First-principles data

When ErCu3Fe4O12 in Im-3 is calculated with r²SCAN+U, the nearest neighbours (Cu–O) is 1.86 Å, the nearest neighbours (Fe–O) is 1.99 Å and the nearest neighbours (Er–O) is 2.56 Å.

When full-Heusler Fe2NbAl is calculated with r²SCAN with spin–orbit coupling (remark: The undoped crystal's own electrons and holes change the coefficient by 10 μV/K or more up to 10¹⁸ per cm³ at 600 K and up to 10²⁰ at 900 K, and the second set's often at heavier doping and lower temperature too. Those values hang on the gap, and on giving electrons and holes the same relaxation time), the undoped conductivity over relaxation time (300 K) is 5.9e-05 ×10¹⁸ per Ω m s, the undoped conductivity over relaxation time (600 K) is 0.053 ×10¹⁸ per Ω m s and the undoped conductivity over relaxation time (900 K) is 0.73 ×10¹⁸ per Ω m s.

When Al2MoO6 in P42/mnm is calculated with DFT (r2SCAN), the mean on site force constant (Al) is 277 N/m, the mean on site force constant (Mo) is 582 N/m and the mean on site force constant (O) is 263 N/m.

When Ni2FeNbO6 in R3 is calculated with r²SCAN+U, the mean phonon frequency (Ni) is 220 cm-1, the mean phonon frequency (Fe) is 244 cm-1, the mean phonon frequency (Nb) is 239 cm-1 and the mean phonon frequency (O) is 441 cm-1.